With r2SCAN, we obtain for BaCaS2 (R-3m) (+1.6% biaxial strain in the (0001) plane) (remark: without LO-TO splitting) a highest optical phonon frequency at Γ of 242 cm⁻¹.